Computed values

H interstitial in amorphous In-Ga-Mg-O (In:Ga:Mg = 1:1:1), site-averaged / HISS (remark: a learned potential made the glass; not checked against measurements; leaves out levels buried in the valence band, so may be too shallow; some of its traps are shallow in r2SCAN, and may ionise in a larger cell) / filled KS level relative to the conduction band edge, charge state -1, as a hydroxyl next to two trapped electrons: -1.85 eV